Computed values

r2SCAN+rVV10 predicts that NaTbIn2Cl6 [P21/c, no. 14] has an In quadrupolar coupling constant C_Q (absolute value) of 24.9 MHz and a highest In NQR frequency of 4.15 MHz.
r2SCAN predicts that ScHfPt4In2 [P-6m2, no. 187] has a Hf quadrupolar coupling constant C_Q (absolute value) of 1345 MHz, a highest Hf NQR frequency of 288 MHz, an EFG V_zz (In) of 20.7 ×10²¹ V/m², a quadrupole asymmetry parameter for indium of 0.00, an In quadrupolar coupling constant C_Q (absolute value) of 387 MHz and a highest In NQR frequency of 64.5 MHz.
r2SCAN gives Mg3Ru2PdSn3 [P-62m, no. 189] a Ru quadrupolar coupling constant C_Q (absolute value) of 71.5 MHz, a highest Ru NQR frequency of 21.4 MHz, an EFG V_zz (Pd) of 8.64 ×10²¹ V/m², a quadrupole asymmetry parameter for palladium of 0.00, a Pd quadrupolar coupling constant C_Q (absolute value) of 138 MHz and a highest Pd NQR frequency of 41.3 MHz.
r2SCAN gives KCuNpS3 [Cmcm, no. 63] a Cu quadrupolar coupling constant C_Q (absolute value) of 3.91 MHz and a highest Cu NQR frequency of 1.98 MHz.
r2SCAN gives RbNaGeF6 [P312] a Na quadrupolar coupling constant C_Q (absolute value) of 2.38 MHz, a highest Na NQR frequency of 1.19 MHz, an EFG V_zz (Ge) of 0.33 ×10²¹ V/m², a quadrupole asymmetry parameter for germanium of 0.00, a Ge quadrupolar coupling constant C_Q (absolute value) of 1.57 MHz and a highest Ge NQR frequency of 0.261 MHz.
r2SCAN predicts that SrPt5Sb2 [Immm] has a Sb quadrupolar coupling constant C_Q (absolute value) of 236 MHz and a highest Sb NQR frequency of 70.7 MHz.
r2SCAN gives BaIr3Ge2 [P6/mmm, no. 191] a Ge quadrupolar coupling constant C_Q (absolute value) of 29.7 MHz and a highest Ge NQR frequency of 4.95 MHz.
r2SCAN gives CaSc2Ag3 [P4/mmm, no. 123] a Sc quadrupolar coupling constant C_Q (absolute value) of 3.33 MHz and a highest Sc NQR frequency of 0.713 MHz.
r2SCAN predicts that Li2ZnGeO4 [Pmn21] has a Zn quadrupolar coupling constant C_Q (absolute value) of 6.62 MHz, a highest Zn NQR frequency of 1.82 MHz, an EFG V_zz (Ge) of 0.55 ×10²¹ V/m², a quadrupole asymmetry parameter for germanium of 0.32, a Ge quadrupolar coupling constant C_Q (absolute value) of 2.62 MHz and a highest Ge NQR frequency of 0.433 MHz.
r2SCAN gives Sr2ZnGe2Si [P63/mmc, no. 194] a Zn quadrupolar coupling constant C_Q (absolute value) of 36.6 MHz, a highest Zn NQR frequency of 11.0 MHz, an EFG V_zz (Ge) of -7.00 ×10²¹ V/m², a quadrupole asymmetry parameter for germanium of 0.00, a Ge quadrupolar coupling constant C_Q (absolute value) of 33.2 MHz and a highest Ge NQR frequency of 5.53 MHz.
r2SCAN predicts that Ca5MgGa2 [I4/mcm] has a Ga quadrupolar coupling constant C_Q (absolute value) of 17.4 MHz and a highest Ga NQR frequency of 9.32 MHz.
r2SCAN predicts that MnPt5Ga [P4/mmm, no. 123] has a Ga quadrupolar coupling constant C_Q (absolute value) of 4.44 MHz and a highest Ga NQR frequency of 2.22 MHz.
r2SCAN predicts that Li2(OH)At [Pnma, no. 62] has an O quadrupolar coupling constant C_Q (absolute value) of 7.77 MHz, a highest O NQR frequency of 2.33 MHz, an EFG V_zz (H) of 4.26 ×10²¹ V/m², a quadrupole asymmetry parameter for hydrogen of 0.00, a H quadrupolar coupling constant C_Q (absolute value) of 0.295 MHz and a highest H NQR frequency of 0.221 MHz.
r2SCAN predicts that SrY(BO3)2 [R-3, no. 148] has an O quadrupolar coupling constant C_Q (absolute value) of 1.68 MHz and a highest O NQR frequency of 0.461 MHz.
r2SCAN predicts that Ti2AuIn [P4/mmm] has an In quadrupolar coupling constant C_Q (absolute value) of 264 MHz and a highest In NQR frequency of 44.0 MHz.
r2SCAN+rVV10 predicts that RbGeNbS5 [P-1, no. 2] has a Ge quadrupolar coupling constant C_Q (absolute value) of 24.6 MHz, a highest Ge NQR frequency of 3.92 MHz, an EFG V_zz (Nb) of -3.22 ×10²¹ V/m², a quadrupole asymmetry parameter for niobium of 0.77, a Nb quadrupolar coupling constant C_Q (absolute value) of 24.9 MHz and a highest Nb NQR frequency of 3.95 MHz.
r2SCAN+rVV10 gives Tl2SnGeBr6 [P21/c, no. 14] a Ge quadrupolar coupling constant C_Q (absolute value) of 1.43 MHz and a highest Ge NQR frequency of 0.228 MHz.
r2SCAN+U gives gamma-manganese(III) oxyhydroxide a H quadrupolar coupling constant C_Q (absolute value) of 0.162 MHz and a highest H NQR frequency of 0.122 MHz.
r2SCAN+U gives CaNbWO6 [Pc] a Nb quadrupolar coupling constant C_Q (absolute value) of 63.4 MHz, a highest Nb NQR frequency of 10.5 MHz, an EFG V_zz (W) of -11.5 ×10²¹ V/m² and a quadrupole asymmetry parameter for tungsten of 0.33.
r2SCAN predicts that MgRu4Sn6 [I-42m, no. 121] has a Ru quadrupolar coupling constant C_Q (absolute value) of 89.5 MHz and a highest Ru NQR frequency of 25.1 MHz.
r2SCAN+rVV10 gives Ba2Pd5Sb4 [Fmmm] a Sb quadrupolar coupling constant C_Q (absolute value) of 131 MHz and a highest Sb NQR frequency of 35.3 MHz.
r2SCAN+rVV10 predicts that C10H18BaN2O18 [C2/m, no. 12] has a N quadrupolar coupling constant C_Q (absolute value) of 1.36 MHz and a highest N NQR frequency of 1.02 MHz.
r2SCAN gives bismuth orthoborate [P2/c, no. 13] a B quadrupolar coupling constant C_Q (absolute value) of 3.03 MHz and a highest B NQR frequency of 1.53 MHz.
r2SCAN+rVV10 predicts that C6H7NO3S [P21/c] has a S quadrupolar coupling constant C_Q (absolute value) of 1.62 MHz and a highest S NQR frequency of 0.916 MHz.